1. a-InGaZnO4 cooled at a rate of 270 × 10¹² K/s, Ga atom (bonded to 4 O; 3.56 Å from the defect) at an O vacancy holding one H (charge -1; as H on metal; the missing O was bonded to 2 In, 1 Ga and 1 Zn; nearest metals In at 1.9 Å, Ga at 1.9 Å, Zn at 2.0 Å, In at 2.7 Å and Ga at 3.6 Å): LAK on r²SCAN geometries (remark: such values missed their lab check; a learned potential made the glass; it may ionize in a larger cell; metals trap two of the electrons, and in HSE06 such forms are almost never as stable as charge +1) quadrupole coupling C_Q of ⁷¹Ga 9.7 MHz